Simulation summary

PET-MAD-S 1.6+D3(BJ) (machine-learned potential) predicts that Zn₂AsBr [P2, no. 3] has a volume of 22.7 Å³ per atom.
DFT-r2SCAN predicts that NiAs-type BaO [P63/mmc] (+0.5% biaxial strain in the (0001) plane) has a calculated band gap of 2.88 eV. When unstrained BaO (NaCl structure, Fm-3m) is measured, the band gap is 3.98 eV (2 K, direct, at X).
DFT-PBEsol gives Ti2Nb3ZrN6 [P3m1] a density of states within about 0.4 eV of the Fermi level of 0.409 states/eV per atom.
DFT-PBE predicts that fcc elemental ruthenium has a bulk modulus of 306 GPa. In experiments on Ru (P63/mmc), the bulk modulus is 320.8 GPa (300 K).
rev-vdW-DF2 gives Ge₂Sc₂Te₅ [P3̄m1, no. 164] (P3̄m1 ordered phase, 0% dissimilar pairs) a formation energy of -0.62 eV per atom.
PET-MAD-S 1.6 (machine-learned potential) gives hexagonal-diamond germanium a lowest optical phonon at the zone centre (negative if imaginary) of 61.00 cm⁻¹.
PBE0 predicts that Al₂TeSe [R3m, no. 160] has a calculated band gap of 2.10 eV.
DFT-PBEsol predicts that lithium magnesium manganese oxide (Li₂MgMn₃O₈) [R3̄m, no. 166] has a volume of 9.7 Å³ per atom.